Simulation summary

When the reaction O-[C3H9Si]* + ZrCp(NMe2)3 → O-Zr(C5H5)(NMe2)2* + [C3H9Si]NMe2 (ZrCp(NMe2)3 = (cyclopentadienyl)tris(dimethylamido)zirconium) at a full inhibitor layer of (dimethylamino)trimethylsilane (bound by SiMe3(NMe2) + H* → SiC3H9* + C2H7N; 2.5 per nm²), less one molecule per cell, on a-HfO₂ slab with 6.7 surface OH per nm² (1.19 nm² slab cell, gas phase at 10 Pa) is calculated with transition-state theory on r2SCAN+rVV10 (remark: not checked against measurements; from a constrained structure, not a true saddle; one patch of a glass that a learned potential made; with estimated vibrations), the log10 of the net rate per site in s⁻¹, ignoring competing reactions (150 °C) is -13.8, the log10 of the net rate per site in s⁻¹, ignoring competing reactions (250 °C) is -12.3 and the log10 of the net rate per site in s⁻¹, ignoring competing reactions (350 °C) is -11.3.
When the reaction Ru(chd)(CO)3 → Ru(chd)(CO)2* + CO* (Ru(chd)(CO)3 = tricarbonyl(1,3-cyclohexadiene)ruthenium) on clean copper (111) surface (0.88 nm² slab cell, gas phase at 10 Pa) is calculated with transition-state theory on optB88-vdW//r2SCAN+rVV10 (remark: r2SCAN+rVV10 missed its lab check on sticking probabilities; a lower, reacted state exists; the product can fall back, so it assumes a further step that takes 1 s), the log10 of the net rate per site in s⁻¹, ignoring competing reactions (150 °C) is 0.2, the log10 of the net rate per site in s⁻¹, ignoring competing reactions (250 °C) is -2.6, the log10 of the net rate per site in s⁻¹, ignoring competing reactions (350 °C) is -4.4 and the log10 of the net rate per site in s⁻¹, ignoring competing reactions (450 °C) is -5.7.
We ran transition-state theory on r2SCAN+rVV10 on the reaction [C3H7O]* + MoO2Cl2 → Cl* + [C3H7O]MoO2Cl at a full inhibitor layer of isopropanol (bound by iPrOH → C3H7O* + ½ H2; 5.0 per nm²), less one molecule per cell, on pristine TiN(100) (1.78 nm² slab cell, gas phase at 10 Pa) (remark: not checked against measurements; in the adsorbed product the ligand only bridges to the surface; with estimated vibrations) and found that its log10 of the net rate per site in s⁻¹, ignoring competing reactions (250 °C) is 2.1, its log10 of the net rate per site in s⁻¹, ignoring competing reactions (400 °C) is 4.1 and its log10 of the net rate per site in s⁻¹, ignoring competing reactions (550 °C) is 4.1.
When the reaction Zr(NMe2)4 → C8H23N4Zr* + H* (by C-H scission; Zr(NMe2)4 = tetrakis(dimethylamido)zirconium) at a full inhibitor layer of butanethiol (bound by BuSH → C4H9S* + ½ H2; 6.1 per nm²) on clean tungsten (110) surface (1.48 nm² slab cell, gas phase at 10 Pa) is calculated with transition-state theory on rev-vdW-DF2//r2SCAN+rVV10 (remark: not checked against measurements; from a constrained structure, not a true saddle; the final products' energy is unknown; with estimated vibrations), the log10 of the net rate per site in s⁻¹, ignoring competing reactions (150 °C) is -88.2, the log10 of the net rate per site in s⁻¹, ignoring competing reactions (250 °C) is -72.7 and the log10 of the net rate per site in s⁻¹, ignoring competing reactions (350 °C) is -62.1.
We ran transition-state theory on HSE06-D3(BJ)//r2SCAN+rVV10 on the reaction OH* + Si(nBu)(OH)3 → C4H11O3Si* + H2O (Si(nBu)(OH)3 = butyltrihydroxysilane) on a-SiO₂ slab with 4.1 surface OH per nm² (1.45 nm² slab cell, gas phase at 10 Pa) (remark: r2SCAN+rVV10 missed its lab check on sticking probabilities; a higher saddle may lie on the way; one patch of a glass that a learned potential made; the adsorbed and transition states count from slightly different forms of the surface; the reference surface relaxed to a lower form; the slab has a lower form) and found that its log10 of the net rate per site in s⁻¹, ignoring competing reactions (150 °C) is -4.7, its log10 of the net rate per site in s⁻¹, ignoring competing reactions (250 °C) is -4.2, its log10 of the net rate per site in s⁻¹, ignoring competing reactions (350 °C) is -4.2 and its log10 of the net rate per site in s⁻¹, ignoring competing reactions (450 °C) is -4.2.
We ran transition-state theory on rev-vdW-DF2//r2SCAN+rVV10 on the reaction [C2H6N]* + Ru(EtCp)2 → EtCp* + [C2H6N]Ru(EtCp) (Ru(EtCp)2 = bis(ethylcyclopentadienyl)ruthenium) at a full inhibitor layer of (dimethylamino)trimethylsilane (bound by SiMe3(NMe2) → SiC3H9* + C2H6N*; 1.1 per nm²) on Ru(0001), with a quarter layer of O in hcp hollows (2×2) (1.76 nm² cell, gas at 10 Pa) (remark: not checked against measurements; a lower path may exist; a structure isn't fully relaxed; from a constrained structure, not a true saddle; with estimated vibrations) and found that its log10 of the net rate per site in s⁻¹, ignoring competing reactions (150 °C) is -31.1, its log10 of the net rate per site in s⁻¹, ignoring competing reactions (250 °C) is -24.7 and its log10 of the net rate per site in s⁻¹, ignoring competing reactions (350 °C) is -20.6.